Q: What does r2SCAN meta-GGA give for the rubidium lithium yttrium bromide Rb2LiYBr6 [I4/m]?
A: The ΔEf is -2.05 eV per atom.

Q: What does r2SCAN meta-GGA give for KCu3S3 [P-62m]?
A: The ΔEf is -0.46 eV per atom.

Q: What does r²SCAN+rVV10 give for Hg2Zn2(SO4)3 [Cmcm]?
A: The ΔEf is -1.41 eV per atom.

Task: estimate the DFT (PBEsol) result for the calcium lead chloride Ca2PbCl6 [Pnnm].
Answer: ΔEf -2.03 eV per atom

Task: estimate the DFT-LDA result for LaGeSi [P-3m1].
Answer: ΔEf -0.69 eV per atom

Task: estimate the r2SCAN meta-GGA result for LaPtSi [I41md].
Answer: ΔEf -1.24 eV per atom

Q: What does r2SCAN meta-GGA give for the potassium nickel mercury sulfide KNi3HgS2 [R-3m]?
A: The ΔEf is -0.52 eV per atom.

Q: What does r2SCAN meta-GGA give for Ho2O2(CN2) [P-3m1]?
A: The ΔEf is -2.43 eV per atom.

Task: estimate the r²SCAN+rVV10 result for FeGaO2(OH)2 [Pm].
Answer: ΔEf -1.60 eV per atom

Q: What does r2SCAN meta-GGA give for gamma-TiH [P4_2/mmc]?
A: The ΔEf is -0.42 eV per atom.

Q: What does r2SCAN meta-GGA give for LiBiO3 [Pnma]?
A: The ΔEf is -1.30 eV per atom.

Task: estimate the r²SCAN+rVV10 result for the Zr-Cu-Hg compound ZrCu2Hg [Fm-3m].
Answer: ΔEf -0.18 eV per atom